Simulation summary

Cr4Rh4Ni5 [I4/m] by GGA-PBEsol → DOS near E_F (about ±0.4 eV) 1.274 states/eV per atom
RhLaSi2 [P21/m], V_{Si} (q = 0) defect (6-fold site), 32-atom supercell by r²SCAN → DOS near E_F (about ±0.4 eV) 0.446 states/eV per atom
2H-TaSe2 [P63/mmc] by DFT-LDA → DOS near E_F (about ±0.4 eV) 0.663 states/eV per atom
InZnScMg [F-43m], Li_{Mg} defect, on 1 of 8 sublattice sites by HISS → DOS near E_F (about ±0.4 eV) 0.268 states/eV per atom
PuReB2 [Pnma] by BEEF-vdW → DOS near E_F (about ±0.4 eV) 1.369 states/eV per atom, maximum atom-resolved spin moment 4.573 μ_B
Fe8Mo3Nb [P3m1], Mn_{Fe} defect (site 4 of 4), on 1 of 24 sublattice sites by HISS → DOS near E_F (about ±0.4 eV) 0.315 states/eV per atom, spin polarization ratio near the Fermi energy 31.70 %, M_tot per cell 67.16 μ_B, maximum atom-resolved spin moment 3.268 μ_B
Ir3Ru3V2 [Pm] by DFT-LDA → DOS near E_F (about ±0.4 eV) 0.972 states/eV per atom
Y2Co2Ga [P4/mbm] by r²SCAN → DOS near E_F (about ±0.4 eV) 0.789 states/eV per atom, spin polarization ratio near the Fermi energy -33.81 %, maximum atom-resolved spin moment 1.417 μ_B